## Al0.1875Ga0.8125As0.5P0.5/GaAs0.8125P0.1875 heterojunction on a (001) GaAs substrate
HSE06 + spin-orbit coupling results
band offset CBM(GaAs0.8125P0.1875) − CBM(Al0.1875Ga0.8125As0.5P0.5): -0.136 eV
band offset VBM(Al0.1875Ga0.8125As0.5P0.5) − VBM(GaAs0.8125P0.1875): -0.202 eV
calculated band gap Eg of Al0.1875Ga0.8125As0.5P0.5: 1.80 eV
calculated band gap Eg of GaAs0.8125P0.1875: 1.46 eV

## In0.125Ga0.875As/In0.75Al0.25As0.3125P0.6875 on InP(001)
HSE06 + spin-orbit coupling results
band offset CBM(In0.75Al0.25As0.3125P0.6875) − CBM(In0.125Ga0.875As): 0.370 eV
band offset VBM(In0.125Ga0.875As) − VBM(In0.75Al0.25As0.3125P0.6875): 0.520 eV
calculated band gap Eg of In0.125Ga0.875As: 0.616 eV
calculated band gap Eg of In0.75Al0.25As0.3125P0.6875: 1.51 eV

## Si0.8125Ge0.1875/Ge heterojunction on a (001) Si0.25Ge0.75 substrate
HSE06 + spin-orbit coupling results
band offset CBM(Ge) − CBM(Si0.8125Ge0.1875): 0.581 eV
band offset VBM(Si0.8125Ge0.1875) − VBM(Ge): -0.562 eV
calculated band gap Eg of Si0.8125Ge0.1875: 0.684 eV
calculated band gap Eg of Ge: 0.704 eV

## Cd0.25Mg0.75S0.4375Se0.5625/Hg0.25Mg0.75Se heterojunction on a (001) Hg0.25Mg0.75Se substrate
HSE06 + spin-orbit coupling results
band offset CBM(Hg0.25Mg0.75Se) − CBM(Cd0.25Mg0.75S0.4375Se0.5625): -0.484 eV
calculated band gap Eg of Hg0.25Mg0.75Se: 2.11 eV

## InSb/In0.875Ga0.125Sb on In0.8125Ga0.1875Sb(001)
HSE06 + spin-orbit coupling results
band offset CBM(In0.875Ga0.125Sb) − CBM(InSb): -0.0630 eV
band offset VBM(InSb) − VBM(In0.875Ga0.125Sb): 0.0208 eV
calculated band gap Eg of InSb: 0.0996 eV
calculated band gap Eg of In0.875Ga0.125Sb: 0.0574 eV

## InAs0.3125P0.6875/In0.375Ga0.625As heterojunction on a (110) InP substrate
HSE06 + spin-orbit coupling results
band offset CBM(In0.375Ga0.625As) − CBM(InAs0.3125P0.6875): -0.212 eV
band offset VBM(InAs0.3125P0.6875) − VBM(In0.375Ga0.625As): -0.256 eV
calculated band gap Eg of InAs0.3125P0.6875: 1.04 eV
calculated band gap Eg of In0.375Ga0.625As: 0.575 eV

## Mg0.125Zn0.875O/ZnO heterojunction on a (10−10) ZnO substrate
HSE06 + spin-orbit coupling results
band offset CBM(ZnO) − CBM(Mg0.125Zn0.875O): -0.157 eV
calculated band gap Eg of Mg0.125Zn0.875O: 2.73 eV
calculated band gap Eg of ZnO: 2.47 eV

## InAs0.1875P0.8125/In0.25Ga0.75As on InP(001)
HSE06 + spin-orbit coupling results
band offset CBM(In0.25Ga0.75As) − CBM(InAs0.1875P0.8125): -0.160 eV
band offset VBM(InAs0.1875P0.8125) − VBM(In0.25Ga0.75As): -0.398 eV
calculated band gap Eg of InAs0.1875P0.8125: 1.17 eV
calculated band gap Eg of In0.25Ga0.75As: 0.609 eV

## In0.9375Al0.0625As0.1875Sb0.8125/In0.625Ga0.375Sb heterojunction on a (001) InSb substrate
HSE06 + spin-orbit coupling results
remark: a layer has next to no gap
band offset CBM(In0.625Ga0.375Sb) − CBM(In0.9375Al0.0625As0.1875Sb0.8125): 0.0607 eV
band offset VBM(In0.9375Al0.0625As0.1875Sb0.8125) − VBM(In0.625Ga0.375Sb): -0.126 eV
calculated band gap Eg of In0.9375Al0.0625As0.1875Sb0.8125: -0.0700 eV
calculated band gap Eg of In0.625Ga0.375Sb: -0.135 eV

## In0.25Ga0.75As/Al0.875Ga0.125As heterojunction on a (001) GaAs substrate
HSE06 + spin-orbit coupling results
band offset CBM(Al0.875Ga0.125As) − CBM(In0.25Ga0.75As): 0.412 eV
band offset VBM(In0.25Ga0.75As) − VBM(Al0.875Ga0.125As): 0.603 eV
calculated band gap Eg of In0.25Ga0.75As: 0.950 eV
calculated band gap Eg of Al0.875Ga0.125As: 1.96 eV

## AlP0.4375Sb0.5625/In0.625Al0.375As heterojunction on a (001) In0.625Al0.375As substrate
HSE06 + spin-orbit coupling results
band offset CBM(In0.625Al0.375As) − CBM(AlP0.4375Sb0.5625): -0.358 eV
band offset VBM(AlP0.4375Sb0.5625) − VBM(In0.625Al0.375As): 0.174 eV
calculated band gap Eg of AlP0.4375Sb0.5625: 1.32 eV
calculated band gap Eg of In0.625Al0.375As: 1.13 eV

## InP/In0.625Al0.375P heterojunction on a (001) InP substrate
HSE06 + spin-orbit coupling results
band offset CBM(In0.625Al0.375P) − CBM(InP): 0.501 eV
band offset VBM(InP) − VBM(In0.625Al0.375P): 0.0514 eV
calculated band gap Eg of InP: 1.38 eV
calculated band gap Eg of In0.625Al0.375P: 1.94 eV

## Al0.625Ga0.375As0.8125Sb0.1875/Ge heterojunction on a (110) Ge substrate
HSE06 + spin-orbit coupling results
remark: this method failed a lab check: barrier for electrons
band offset CBM(Ge) − CBM(Al0.625Ga0.375As0.8125Sb0.1875): -0.0976 eV

## In0.5Ga0.5P/In0.25Al0.75As0.25P0.75 heterojunction on a (001) GaAs substrate
HSE06 + spin-orbit coupling results
band offset CBM(In0.25Al0.75As0.25P0.75) − CBM(In0.5Ga0.5P): -0.162 eV
band offset VBM(In0.5Ga0.5P) − VBM(In0.25Al0.75As0.25P0.75): 0.220 eV
calculated band gap Eg of In0.5Ga0.5P: 1.94 eV
calculated band gap Eg of In0.25Al0.75As0.25P0.75: 2.00 eV

## In0.4375Al0.4375Ga0.125As0.875P0.125/Zn0.5625Cd0.4375S0.375Te0.625 heterojunction on a (110) InP substrate
HSE06 + spin-orbit coupling results
remark: this method failed a lab check: barrier for electrons
band offset CBM(Zn0.5625Cd0.4375S0.375Te0.625) − CBM(In0.4375Al0.4375Ga0.125As0.875P0.125): 0.112 eV

## Zn0.1875Cd0.8125Se/Hg0.4375Cd0.125Mg0.4375S0.75Se0.25 heterojunction on a (001) InP substrate
HSE06 + spin-orbit coupling results
band offset CBM(Hg0.4375Cd0.125Mg0.4375S0.75Se0.25) − CBM(Zn0.1875Cd0.8125Se): -0.0636 eV
band offset VBM(Zn0.1875Cd0.8125Se) − VBM(Hg0.4375Cd0.125Mg0.4375S0.75Se0.25): 0.435 eV
calculated band gap Eg of Zn0.1875Cd0.8125Se: 1.46 eV
calculated band gap Eg of Hg0.4375Cd0.125Mg0.4375S0.75Se0.25: 1.83 eV

## GaSb/GaAs0.375Sb0.625 on GaAs0.375Sb0.625(001)
HSE06 + spin-orbit coupling results
band offset CBM(GaAs0.375Sb0.625) − CBM(GaSb): -0.394 eV
band offset VBM(GaSb) − VBM(GaAs0.375Sb0.625): 0.315 eV
calculated band gap Eg of GaSb: 0.696 eV
calculated band gap Eg of GaAs0.375Sb0.625: 0.616 eV

## InAs/Zn0.625Cd0.375S0.0625Se0.625Te0.3125 heterojunction on a (110) InAs substrate
HSE06 + spin-orbit coupling results
remark: this method failed a lab check: barrier for electrons
band offset CBM(Zn0.625Cd0.375S0.0625Se0.625Te0.3125) − CBM(InAs): 0.564 eV

## Al0.8125Ga0.1875As/AlAs heterojunction on a (001) GaAs substrate
HSE06 + spin-orbit coupling results
band offset CBM(AlAs) − CBM(Al0.8125Ga0.1875As): -0.108 eV
band offset VBM(Al0.8125Ga0.1875As) − VBM(AlAs): 0.112 eV
calculated band gap Eg of Al0.8125Ga0.1875As: 1.97 eV
calculated band gap Eg of AlAs: 1.97 eV

## In0.6875Al0.3125P/In0.5Ga0.5As on InP(001)
HSE06 + spin-orbit coupling results
band offset CBM(In0.5Ga0.5As) − CBM(In0.6875Al0.3125P): -0.711 eV
band offset VBM(In0.6875Al0.3125P) − VBM(In0.5Ga0.5As): -0.472 eV
calculated band gap Eg of In0.6875Al0.3125P: 1.83 eV
calculated band gap Eg of In0.5Ga0.5As: 0.652 eV

## Al0.3125Ga0.6875As0.5P0.5/In0.125Ga0.875As on GaAs(001)
HSE06 + spin-orbit coupling results
band offset CBM(In0.125Ga0.875As) − CBM(Al0.3125Ga0.6875As0.5P0.5): -0.355 eV
band offset VBM(Al0.3125Ga0.6875As0.5P0.5) − VBM(In0.125Ga0.875As): -0.392 eV
calculated band gap Eg of Al0.3125Ga0.6875As0.5P0.5: 1.84 eV
calculated band gap Eg of In0.125Ga0.875As: 1.09 eV

## Zn0.375Cd0.625Se/Hg0.4375Zn0.125Cd0.4375S0.8125Te0.1875 on InP(001)
HSE06 + spin-orbit coupling results
band offset CBM(Hg0.4375Zn0.125Cd0.4375S0.8125Te0.1875) − CBM(Zn0.375Cd0.625Se): -0.570 eV
band offset VBM(Zn0.375Cd0.625Se) − VBM(Hg0.4375Zn0.125Cd0.4375S0.8125Te0.1875): -0.107 eV
calculated band gap Eg of Zn0.375Cd0.625Se: 1.62 eV
calculated band gap Eg of Hg0.4375Zn0.125Cd0.4375S0.8125Te0.1875: 0.941 eV

## In0.375Al0.625Sb/In0.875Al0.125Sb heterojunction on a (110) InAs0.1875Sb0.8125 substrate
HSE06 + spin-orbit coupling results
band offset CBM(In0.875Al0.125Sb) − CBM(In0.375Al0.625Sb): -0.350 eV
band offset VBM(In0.375Al0.625Sb) − VBM(In0.875Al0.125Sb): -0.161 eV
calculated band gap Eg of In0.375Al0.625Sb: 0.840 eV
calculated band gap Eg of In0.875Al0.125Sb: 0.329 eV

## In0.1875Ga0.8125P/GaAs0.1875P0.5Sb0.3125 heterojunction on a (001) GaAs substrate
HSE06 + spin-orbit coupling results
band offset CBM(GaAs0.1875P0.5Sb0.3125) − CBM(In0.1875Ga0.8125P): 0.160 eV
band offset VBM(In0.1875Ga0.8125P) − VBM(GaAs0.1875P0.5Sb0.3125): -0.528 eV
calculated band gap Eg of In0.1875Ga0.8125P: 1.85 eV
calculated band gap Eg of GaAs0.1875P0.5Sb0.3125: 1.48 eV